First-principles data

Within DFT-r2SCAN, the recoil ejection of SiF from the surface of dimerized Si(100) (2×1) with a single F chemisorbed on every dimer atom (1.18 nm² cell at 0 K, SiF group kicked as a whole at 50° from the outward normal and a random open azimuth, 3 Si-Si bonds to the surface, its Si 1.51 Å below the highest atom) (remark: Bader's method divides the host's own bonds unreliably) is found to have a Bader charge of the kicked Si (before the kick) of 0.82 e and a mean Bader charge of the Si bonded to it (before the kick) of 0.26 e.